Simulation summary

DFT-PBEsol predicts that CrNi2Sn in Pm-3m (remark: not the ground state) has a V/N of 13.4 Å3/atom. DFT-r2SCAN gives CuSr in I4/mmm a V/N of 32.7 Å3/atom.